the magnesium mercury zinc telluride MgHg2ZnTe4 (space group R3m, #160) was studied in MACE-MPA-0 (machine-learned potential), where its Voigt–Reuss–Hill shear modulus equals 14.47 GPa, its VRH-averaged elastic modulus E equals 38.25 GPa, its elastic constant C11 equals 59.03 GPa, its elastic constant C12 equals 26.61 GPa, its elastic constant C13 equals 21.04 GPa and its elastic constant C33 equals 66.53 GPa.
intermetallic AgAl4 (space group R-3m, #166) (-2.4% uniaxial strain parallel to [1-100]) was studied in EAM (force field), where its volume per atom equals 16.5 Å³/atom.
the calcium rhodium sulfide CaRh2S6 (space group P-31m, #162) was studied in r2SCAN (remark: doubtful: the average over energy may be far from the value at the Fermi level itself, and can even change the other way), where its N(E) within ~0.2 eV of EF equals 0.419 states/eV per atom.
Sr4PBiS (space group I4mm, #107) (P = 1 GPa) was studied in r2SCAN, where its volume per atom equals 34.5 Å³/atom.
Within mTASK, the manganese nitride Mn4N (space group Pm-3m, #221) (+1.6% uniaxial strain parallel to [111]) is found to have a calculated bandgap of 0.00 eV.
Within EAM (force field), intermetallic Co3Pt3Cu (space group Cm, #8) (+6.75% shear, axes [001] and [010]) is found to have an elastic strain energy of 15.29 meV per atom and a shear stress component of 5.816 GPa.
Within PBEsol, TaNb2BiO10 (space group Cm) (at 8 GPa) is found to have a direction-averaged hole mass mh (harmonic mean) of 1.841 mₑ.
Within sX-LDA, the barium calcium silver arsenide BaCaAg2As2 (space group P-3m1, #164) is found to have a calculated bandgap of 0.28 eV.
Within r2SCAN, intermetallic MnRh2Cd4 (space group P4/mmm, #123) (in the MnRh2Ga4 lattice) is found to have a bulk elastic modulus of 275 GPa.
Ga7As6Sb (space group R3m) (+2% biaxial strain in the (0001) plane) was studied in PET-OMat-S (machine-learned potential), where its elastic strain energy equals 7.754 meV per atom and its avg. in-plane stress (+ = tension) equals 2.406 GPa.
Within GW (G0W0@r2SCAN), C6H9N3S2 (space group P2_1, #4) (P = 1 GPa) is found to have a calculated minimum direct energy gap of 3.734 eV.
Ag3PO4 (space group Pnma, #62) was studied in PBEsol (remark: doubtful: the gap is so narrow that the bands may be crossed or inverted), where its calculated bandgap equals 0.14 eV.
the nickel oxide NiO (space group R-3m, #166) (+0.75% uniaxial strain parallel to [1-100]) was studied in PBEsol+U (remark: doubtful), where its conduction-band effective mass equals 1.13 mₑ.
intermetallic Sr3Ga (space group P4/mmm, #123) was studied in HSE06, where its softest optical mode frequency at q = 0 (negative if unstable) equals 51.49 cm⁻¹.
intermetallic Ni3Co2 (space group C2/c, #15) was studied in MACE-MPA-0 (machine-learned potential), where its volume per atom equals 10.9 Å³/atom.
Within LDA, Al2B2P3As (space group P3m1, #156) is found to have a volume per atom of 16.0 Å³/atom.
Within PBEsol, the scandium indium sulfide ScIn3S6 (space group R32, #155) (ordered R32 structure with 38% unlike-atom pairs) is found to have an E_form of -0.90 eV atom⁻¹.
Within PET-OMat-S (machine-learned potential), intermetallic Ti3TaCoAl5 (space group P4mm, #99) is found to have an elastic constant C44 of 114.4 GPa, a Poisson's ratio (Voigt–Reuss–Hill average) of 0.250, a longitudinal wave speed cL in a polycrystal of 6.339 km/s, a polycrystalline transverse sound velocity of 3.658 km/s and a θD from the mean sound velocity of 485.8 K.
the cesium silver zirconium selenide Cs2Ag2ZrSe4 (space group C222, #21) was studied in SevenNet-0+D3(BJ) (machine-learned potential), where its E_form equals -0.97 eV atom⁻¹.
Within r2SCAN, Ga4STe5 (space group C2/m, #12) is found to have an E_form of -0.20 eV atom⁻¹.
Within MVS, intermetallic Hf2NbMo3 (space group R-3m, #166) (ε_biax = -1% in the (0001) plane) is found to have a N(E) within ~0.2 eV of EF of 0.518 states/eV per atom.
Mo2S2SeTe (space group P3m1, #156) was studied in r2SCAN+rVV10, where its conduction-band effective mass equals 0.67 mₑ.
Within HSE06, In2Ga3As2Sb3 (space group R3m) (+0.8% biaxial strain in the (0001) plane) is found to have a calculated bandgap of 0.00 eV.
the titanium manganese selenide TiMnSe4 (space group C2/m, #12) was studied in r2SCAN+rVV10, where its bulk elastic modulus equals 35 GPa.
the cadmium hafnium fluoride CdHfF6 (space group R-3, #148) (P = 6 GPa) was studied in r2SCAN, where its calculated minimum direct energy gap equals 6.756 eV.
the hafnium tin oxide HfSnO4 (space group P-4m2, #115) was studied in r2SCAN, where its direction-averaged hole mass mh (harmonic mean) equals 1.700 mₑ.
intermetallic AuNiIn2 (space group P3m1, #156) was studied in PET-OMat-S (machine-learned potential), where its E_form equals 0.08 eV atom⁻¹.
Within revPBE0, MgPb3S3Se (space group R3m, #160) (ε_biax = +3% in the (0001) plane) is found to have an onset energy of strong light absorption (abs. coeff. 10/μm) of 2.925 eV, a R(589 nm) of 30.99 %, a refractive index at a wavelength of 589 nm of 3.510, a k (589 nm) of 0.064, a refractive index at a wavelength of 193 nm of 1.136 and a k (193 nm) of 2.048.
Within PET-MAD-S 1.6+D3(BJ) (machine-learned potential), the sodium titanium fluoride Na2TiF6 (space group P-31m, #162) is found to have a softest optical mode frequency at q = 0 (negative if unstable) of 13.62 cm⁻¹.
the magnesium lead zinc selenide Mg2Pb2ZnSe5 (space group Imm2, #44) was studied in r2SCAN, where its volume per atom equals 30.2 Å³/atom.
Within DD-r2SCANH, InSiS3 (space group P-31m, #162) (+3% uniaxial strain parallel to [1-100]) is found to have a calculated bandgap of 2.48 eV.
the nickel silver manganese oxide NiAg2Mn2O6 (space group R3, #146) was studied in rMS-RPBEl, where its net magnetization equals 0.18 μ_B/atom.